When gaseous Si(NH2) (name: amidosilicon) is calculated with G0W0@ωB97X-D3(BJ)//ωB97X-D3(BJ) (remark: not checked against measurements), the binding energy of occupied level 7, counted from the highest, with levels of like energy grouped is 27.1 eV.
We ran G0W0@ωB97X-D3(BJ)//ωB97X-D3(BJ) on gaseous Rh(O)H2 (name: dihydridooxorhodium) (remark: not checked against measurements) and found that its binding energy of occupied level 7, counted from the highest, with levels of like energy grouped is 12.6 eV, its binding energy of occupied level 8, counted from the highest, with levels of like energy grouped is 12.8 eV, its binding energy of occupied level 9, counted from the highest, with levels of like energy grouped is 13.2 eV, its binding energy of occupied level 10, counted from the highest, with levels of like energy grouped is 14.1 eV, its binding energy of occupied level 11, counted from the highest, with levels of like energy grouped is 14.2 eV and its binding energy of occupied level 12, counted from the highest, with levels of like energy grouped is 14.5 eV.
When gaseous Ga(NEt2)2 (name: bis(diethylamido)gallium) is calculated with G0W0@ωB97X-D3(BJ)//ωB97X-D3(BJ) (remark: not checked against measurements), the binding energy of occupied level 7, counted from the highest, with levels of like energy grouped is 12.0 eV, the binding energy of occupied level 8, counted from the highest, with levels of like energy grouped is 12.3 eV, the binding energy of occupied level 9, counted from the highest, with levels of like energy grouped is 12.4 eV, the binding energy of occupied level 10, counted from the highest, with levels of like energy grouped is 12.5 eV, the binding energy of occupied level 11, counted from the highest, with levels of like energy grouped is 13.0 eV and the binding energy of occupied level 12, counted from the highest, with levels of like energy grouped is 13.3 eV.
We ran G0W0@ωB97X-D3(BJ)//ωB97X-D3(BJ) on gaseous Sn(SiH3)3 (name: tris(silyl)tin) (remark: not checked against measurements) and found that its binding energy of occupied level 7, counted from the highest, with levels of like energy grouped is 14.7 eV, its binding energy of occupied level 8, counted from the highest, with levels of like energy grouped is 17.8 eV and its binding energy of occupied level 9, counted from the highest, with levels of like energy grouped is 18.4 eV.
When gaseous Cr(CO)4(PMe3) (name: tetracarbonyl(trimethylphosphine)chromium) is calculated with G0W0@ωB97X-D3(BJ)//ωB97X-D3(BJ) (remark: not checked against measurements), the binding energy of occupied level 7, counted from the highest, with levels of like energy grouped is 13.6 eV, the binding energy of occupied level 8, counted from the highest, with levels of like energy grouped is 14.2 eV, the binding energy of occupied level 9, counted from the highest, with levels of like energy grouped is 14.5 eV, the binding energy of occupied level 10, counted from the highest, with levels of like energy grouped is 14.5 eV, the binding energy of occupied level 11, counted from the highest, with levels of like energy grouped is 14.6 eV and the binding energy of occupied level 12, counted from the highest, with levels of like energy grouped is 14.9 eV.